Computed values

Q: What does r2SCAN with semicore states give for an In atom (bonded to 5 O at 2.05 to 2.27 Å) in amorphous InGaZnO4 of low density (4.75 g/cm³) (defect-free, quenched sample 1) (remark: such values missed their lab check, which had only other elements; a learned potential made the glass)?
A: The ¹¹⁵In C_Q is 232 MHz.

Task: estimate the HSE06 on r2SCAN geometries result for an In atom (with a share of the trapped electrons; neighbours O at 2.03, 2.23, 2.25, 2.25 and 2.30 Å; nearest metal Zn at 2.79 Å; 2.03 Å from the defect) at an O vacancy (charge 0; the missing O was bonded to 3 In and 1 Zn; nearest metals Zn at 1.6 Å, In at 2.0 Å, In at 2.2 Å, In at 2.4 Å and In at 3.6 Å) in non-crystalline In–Ga–Zn oxide with [In]:[Ga]:[Zn] = 5:1:3 (remark: such values missed their lab check, which had only other elements; a learned potential made the glass; it may ionize in a larger cell).
Answer: ¹¹⁵In C_Q -168 MHz and asymmetry parameter η of the electric field gradient tensor 0.71